At the hybrid DFT (HSE06) level, Zr at the Hf position (ZrHf) in tetragonal Hf₂Ge [I4/mcm] (on 1 of 16 sublattice sites) shows a substitution energy of -0.15 eV.
At the DFT (PBEsol) level, Si substituting for Ge in Fe6AlGe [P4/mmm] (1 in 4) shows a substitution energy of -0.63 eV.
According to DFT (PBEsol), Ga at the Cd position (GaCd) (site 1 of 6) in rhombohedral Cd₆ZnS₂Se₅ [R3m] (on 1 of 24 sublattice sites) (remark: doubtful) has a substitution energy of 0.58 eV.
At the DFT (PBEsol) level, Y at the Ag position (YAg) in L12 Pt₃Ag (on 1 of 8 sublattice sites) shows a substitution energy of -3.71 eV.
According to r²SCAN+D3(BJ), Se at the Te position (SeTe) (6-fold site) in a sheet of As₄S₃Te₃ (on 1 of 6 sublattice sites) (remark: doubtful: it includes the strain energy of another functional's geometry) has a substitution energy of -0.40 eV.
According to vdW-DF3-opt2, Sr at the Hf position (SrHf) (15-fold site) in trigonal Hf₅Si₃ [P-31m] (on 1 of 30 sublattice sites) (remark: doubtful: it includes the strain energy of another functional's geometry) has a substitution energy of 2.18 eV.
At the DFT (PBEsol) level, Cu substituting for Mg in MgGeP2 [I-42d] (1 in 10) shows a substitution energy of 1.49 eV.
At the OFR2 level, S at the O position (SO) (5-fold site) in monoclinic Ba₂YZrO₆ [C2/m] (on 1 of 18 sublattice sites) (remark: doubtful: it includes the strain energy of another functional's geometry) shows a substitution energy of 2.69 eV.
At the r²SCAN+SOC level, Mo substituting for Hf (12-fold site) in Hf5Te4 [I4/m] (1 in 15) (remark: doubtful: it includes the strain energy of another functional's geometry) shows a substitution energy of 0.49 eV.
At the DFT (PBEsol) level, S at the N position (SN) (site 2 of 4) in rhombohedral Y₆ScGaN₈ [R-3m] (on 1 of 24 sublattice sites) shows a substitution energy of 0.03 eV.
At the hybrid DFT (HSE06) level, Ti at the Pd position (TiPd) (site 2 of 2) in TiAl3-type Pd₃In [I4/mmm] (on 1 of 24 sublattice sites) (remark: doubtful: it includes the strain energy of another functional's geometry) shows a substitution energy of -0.37 eV.
At the r²SCAN+rVV10 level, Ta at the Hf position (TaHf) in rhombohedral HfZr₂S₆ [R-3] (on 1 of 4 sublattice sites) (remark: doubtful) shows a substitution energy of 2.24 eV.